Computed values

[r2SCAN meta-GGA] rhombohedral TcVCl6 (R3): magnetisation μ0M in r2SCAN = 0.00 T
[r2SCAN meta-GGA] rhombohedral TcNa2I6 (R-3): magnetisation μ0M in r2SCAN = 0.00 T
[r2SCAN meta-GGA] MgTcO3 (R-3): magnetisation μ0M in r2SCAN = 0.00 T
[r2SCAN meta-GGA] trigonal Bi2MnMgCa (P-3m1): magnetisation μ0M in r2SCAN = 0.00 T
[r2SCAN meta-GGA] tetragonal FeBrF2 (P4/nmm): magnetisation μ0M in r2SCAN = 0.00 T
[r2SCAN meta-GGA] hexagonal Co2Sc (P63/mmc): magnetisation μ0M in r2SCAN = 0.69 T
[r2SCAN meta-GGA] tetragonal MoCrH2Cl4 (P4/m): magnetisation μ0M in r2SCAN = 0.00 T
[r2SCAN meta-GGA] orthorhombic BaMnF4 (barium manganese fluoride) (Cmc21): magnetisation μ0M in r2SCAN = 0.00 T
[r2SCAN meta-GGA] tetragonal WCrF6 (I4/m): magnetisation μ0M in r2SCAN = 0.00 T
[r2SCAN meta-GGA] C15 TaCo2 (Fd-3m): magnetisation μ0M in r2SCAN = 0.95 T
[r2SCAN meta-GGA] tetragonal Co2Lu (I41/amd): magnetisation μ0M in r2SCAN = 0.61 T
[r2SCAN meta-GGA] tetragonal TlMnLa (P4/nmm): magnetisation μ0M in r2SCAN = 0.00 T